DFT results

[r2SCAN meta-GGA] triclinic Al1 Ga3 N2 P2 (P1, triclinic): unit-cell parameter a = 3.499 Å, lattice parameter b = 6.103 Å, unit-cell parameter c = 12.00 Å
[SOGGA] Cu5 Pt6 Sb1, (001)-oriented film, thickness: approx. 12 Å, indexing: ordered cell, substitution: Ag for outermost Cu: E_vac − E_F = 4.96 eV
[vdW-DF2] orthorhombic Bi1 Gd2 O2 (Fmmm, orthorhombic): magnetic moment per atom = 2.79 μ_B/atom
[DFT (PBEsol)] tetragonal Al2 Co2 Ir1 Pt1 Ti2 (P-4m2, tetragonal): E_f = -0.79 eV/atom
[BEEF-vdW] TaNbNi2Al4 (Cm), (010) surface, 7.5 Å film (remark: doubtful: it includes the strain energy of another functional's geometry): specific surface energy = 1.99 J/m^2
[HISS] monoclinic C4 Mo2 Nb1 Ta1 (Cm, monoclinic): density of states N(E) averaged over approximately E_F ± 0.4 eV = 0.431 states/eV per atom
[HSE12s] trigonal As1 C1 Sb2 Zr4(11-20) slab (P-3m1, trigonal), 9.0-Å-thick slab: E_vac − E_F = 4.08 eV
[PET-OMat-S (machine-learned potential)] tetragonal Ga10 La2 Ni1 (I4/mmm, tetragonal): V/N = 19.6 A^3/atom
[r2SCAN meta-GGA] tetragonal Ba1 In3 Sr2 (P4/mmm, tetragonal): unit-cell parameter a = 4.119 Å, unit-cell parameter c = 12.42 Å, ρ = 5.178 g/cm3, average nearest-neighbor distance = 3.540 Å, min. internuclear distance = 3.505 Å
[SevenNet-0 (machine-learned potential)] orthorhombic Au4 Ba3 Cd4 (Immm, orthorhombic): K_0 = 40 GPa
[DFT (PBEsol)] orthorhombic O5 Ta2 (Cmmm, orthorhombic), Mg_Ta defect, sublattice concentration 1/8 (remark: doubtful): substitutional energy = 7.63 eV
[HSE06 hybrid DFT] Pd2AsTe (P-6m2), (11-20) surface, 6.0 Å film: density of states N(E) averaged over approximately E_F ± 0.2 eV = 0.375 states/eV per atom
[r2SCAN meta-GGA] tetragonal Cu1 Ni2 Ti1 (P4/mmm, tetragonal), Pt_Ni defect, with 6.25% platinum: density of states N(E) averaged over approximately E_F ± 0.4 eV = 0.467 states/eV per atom
[DFT (PBEsol)] Y4Zn3Ga (R-3m): density of states N(E) averaged over approximately E_F ± 0.4 eV = 0.815 states/eV per atom, Voigt–Reuss–Hill shear modulus = 38.50 GPa, polycrystalline Young's modulus (Hill) = 97.31 GPa, elastic stiffness constant C11 = 128.8 GPa, elastic stiffness constant C12 = 43.13 GPa, elastic stiffness constant C13 = 34.19 GPa
[DFT-LDA] orthorhombic Ag1 Cu2 Pd6 V3 (Cmmm, orthorhombic) (remark: doubtful: it includes the strain energy of another functional's geometry): E_f = -0.17 eV/atom
[r2SCAN meta-GGA] Ga2AlP3 (C2), (100) surface, 17.3 Å film: conduction band minimum below the vacuum level = 4.23 eV
[HSE06 hybrid DFT] Rh2CoSe6 (C2/m), (110) surface, 14.3 Å film: E_vac − E_F = 5.39 eV
[HSE06 hybrid DFT] hexagonal Al1 C2 Sb1 Zr4(11-20) slab (P-6m2, hexagonal), 6.7-Å-thick slab (remark: doubtful: it includes the strain energy of another functional's geometry): specific surface energy = 1.89 J/m^2
[r2SCAN+SOC] orthorhombic Au1 O3 Ra2 (Immm, orthorhombic): density of states N(E) averaged over approximately E_F ± 0.2 eV = 0.072 states/eV per atom
[r2SCAN+D4+SOC] tetragonal Ag5 Bi1 Mg4(110) slab (P4/mmm, tetragonal), 4.8-Å-thick slab (remark: doubtful): density of states N(E) averaged over approximately E_F ± 0.2 eV = 0.360 states/eV per atom
[r2SCAN+SOC] tetragonal Fe8 Pt1 (I4/mmm, tetragonal): density of states N(E) averaged over approximately E_F ± 0.2 eV = 0.433 states/eV per atom, largest on-site spin moment = 2.779 Bohr magnetons, maximum on-site orbital magnetic moment (absolute value) = 0.090 Bohr magnetons
[HISS] Heusler TiPd2Al (Fm-3m): density of states N(E) averaged over approximately E_F ± 0.2 eV = 0.609 states/eV per atom, average band velocity magnitude at E_F = 4.641 10⁵ m/s
[HSE12s] monoclinic Ta1 W5(100) slab (C2/m, monoclinic), 19.0-Å-thick slab: computed electronic band gap = 0.00 eV
[r2SCAN meta-GGA] monoclinic Al3 Ga2 In1 N7 Sc1 (Cm, monoclinic): effective mass of electrons = 0.29 mₑ
[DFT (PBEsol)] monoclinic Ag4 Al3(100) slab (C2/m, monoclinic), 11.0-Å-thick slab: average nearest-neighbor distance = 2.690 Å, vertical distance between the film's topmost and bottommost nuclei = 9.718 Å, min. internuclear distance = 2.628 Å
[DFT (PBEsol)] rhombohedral Ir1 O3(11-20) slab (R-3c, rhombohedral), 9.6-Å-thick slab: computed electronic band gap = 0.00 eV
[HSE06 hybrid DFT] orthorhombic Al1 Ga4 P1 Sb4(100) slab (Imm2, orthorhombic), 4.2-Å-thick slab: computed minimum direct band gap = 1.202 eV
[r2SCAN meta-GGA] monoclinic Au1 Br2 Cl1 K3 Rb1 (Pm, monoclinic): K_0 = 15 GPa
[DFT (PBEsol)] Hf3Co4Ge4 (C2/m), Ti substituting for Hf (6-fold site), 1 in 9: substitutional energy = 0.41 eV
[vdW-DF-cx] triclinic Sb1 Sc1 Se1 Te2 (P1, triclinic), neutral V_Sc defect (site 3 of 3), 30-atom supercell, referenced to the pure elements (remark: doubtful: it includes the strain energy of another functional's geometry): E_form = 4.69 eV
[PBEsol+SOC] beta-USi2(11-20) slab (P6/mmm, hexagonal), 10.0-Å-thick slab (remark: doubtful): density of states N(E) averaged over approximately E_F ± 0.2 eV = 2.035 states/eV per atom
[DFT (PBEsol)] trigonal In3 N2 Y9 (P-3m1, trigonal), Sn_In defect (site 2 of 2), sublattice concentration 1/6: substitutional energy = -0.47 eV